Simulation summary

According to r2SCAN meta-GGA, copper(I) chloride [P21, no. 4] (spin-paired calculation) has a formation energy per atom of -0.51 eV/atom. Experiment gives CuCl (F-43m) a formation enthalpy of -137.2 kJ/mol, or -0.711 eV/atom. At the r2SCAN linear response level, Fe2Na3O4 [C2221, no. 20] (transition: Curie) shows a paramagnetic Curie temperature θ_p from linear-response theory of -688 K, a magnon band width W_mag (linear-response method) of 102 meV and a D_sw (linear response) of 1241 meV Å².